O'3-NaNiO2 (space group C2/m), j: 0.3, double counting: following, kelvin: 600 / PBEsol+DMFT at 600 K with J = 0.3 eV, paramagnetic / DMFT spectral gap in the paramagnetic state: 0.6 eV / largest dynamically screened local magnetic moment along a single axis in the paramagnetic phase (DMFT): 0.9 Bohr magnetons / largest instantaneous local magnetic moment along one axis from DMFT: 1.23 Bohr magnetons